Crystal, Space group, Case, Method, d_min(He-Al) [angstrom], d_min(He-Os) [angstrom], Distance from He to the nearest ideal Os lattice site (vacant) [angstrom]
OsAl, #221, "helium trapped by the aluminum vacancy, He with 7 Al and 7 Os neighbors, one Os leaving its site to form the antisite Os_Al", r2SCAN meta-GGA, 2.46, 2.55, 0.18